Crystal & Space group & Functional & net spin moment [μB/atom] \\
\hline
Au$_2$Pd$_3$V & C2/m & r2SCAN meta-GGA & 0.00 \\